| formula | space group | method | result |
|---|---|---|---|
| C2H8ClN5O | P-1 | r2SCAN+rVV10 | C44 4.6 GPa; C55 8.1 GPa; C66 1.3 GPa; C14 1.5 GPa; C15 5.3 GPa; C16 1.3 GPa |
| triclinic C₃H₁₀Cl₂N₂O₄ | P1̄, no. 2 | r2SCAN+rVV10 | m_e* at 7° from b 2.0 m₀; electron effective mass at 6° from c* 2.9 m₀; m_e* at 5° from a 4.5 m₀ |
| tetragonal RbTlUO₄ | I4mm, no. 107 | r²SCAN | energy separation between the two highest valence bands 0.42 eV |
| SrCuCmS3 | Cmcm | r²SCAN | magnitude of the Cu quadrupole coupling constant 7.23 MHz; maximum copper nuclear quadrupole resonance (NQR) frequency 4.01 MHz |
| hexagonal ErIr₃B₂ | P6/mmm, no. 191 | r²SCAN | ΔE_f -0.77 eV atom⁻¹ |
| monoclinic Mg₈PdZn₂ | C2/m, no. 12 | r²SCAN | imaginary part of the dielectric constant due to interband transitions at 0.5 eV 118; imaginary part of the dielectric constant due to interband transitions at 0.75 eV 51; imaginary part of the dielectric constant due to interband transitions at 1 eV 34; imaginary part of the dielectric constant due to interband transitions at 1.25 eV 38; imaginary part of the dielectric constant due to interband transitions at 1.5 eV 43; imaginary part of the dielectric constant due to interband transitions at 2 eV 20 |
| Mg2Co3O8 | P63mc | r2SCAN+U | effective density of states for holes at room temperature 9.9e+20 per cm³; E(VB) − E(VB−1) in the spin channel of the valence-band maximum 0.00 eV; absolute energy difference between the majority- and minority-spin VBMs 0.24 eV |
| Y3Co4Ga4 | I-43m | r²SCAN | 4d-projected local density of states at the Fermi level per eV per yttrium atom 0.69; 3d-projected local density of states at the Fermi level per eV per cobalt atom 0.87; 4s-projected local density of states at the Fermi level per eV per gallium atom 0.029; 4p-projected local density of states at the Fermi level per eV per gallium atom 0.31 |